DFT results

With BEEF-vdW, we obtain for TaNbGe(001) surface (space group Pnma, #62) (16.9-Å-thick slab) (remark: doubtful: it includes the strain energy of another functional's geometry) a surface energy of 2.26 J/m^2. With HSE06, we obtain for Au3Sn4(100) surface (space group C2/m, #12) (11.3-Å-thick slab) (remark: doubtful: it includes the strain energy of another functional's geometry) a surface energy of 0.69 J/m^2. Calculations on the (110) surface of Ru4Ir5 (space group I4/mmm) (11.4 Å film) with PBEsol yield a surface energy of 3.66 J/m^2. Calculations on SrMgAg2In2(10-10) surface (space group P-3m1, #164) (12.3-Å-thick slab) with r2SCAN yield a surface energy of 0.94 J/m^2. With EAM (force field), we obtain for Fe2Pt2Ni5(001) surface (space group C2/m, #12) (12.5-Å-thick slab) a surface energy of 2.22 J/m^2. Calculations on IrAsTe(001) surface (space group P213, #198) (9.2-Å-thick slab) with r2SCAN yield a surface energy of 1.14 J/m^2. Calculations on TaCo4Ga3(100) surface (space group I4/mmm, #139) (4.1-Å-thick slab) with HISS (remark: doubtful: it includes the strain energy of another functional's geometry) yield a surface energy of 1.52 J/m^2. With r2SCAN, we obtain for CoCu(11-20) surface (space group R-3m, #166) (7.4-Å-thick slab) a surface energy of 2.21 J/m^2. With r2SCAN, we obtain for NiSeO3(100) surface (space group Pnma, #62) (11.7-Å-thick slab) (remark: not the ground state) a surface energy of 0.65 J/m^2. With r2SCAN, we obtain for Ba2Y2O5(010) surface (space group C2/m, #12) (8.5-Å-thick slab) a surface energy of 0.82 J/m^2. Calculations on YPd2Si2(100) surface (space group I4/mmm, #139) (6.1-Å-thick slab) with PBEsol yield a surface energy of 1.77 J/m^2. Calculations on Hf6GaP2(10-10) surface (space group P-62m, #189) (6.2-Å-thick slab) with SevenNet-0 (machine-learned potential) yield a surface energy of 1.59 J/m^2.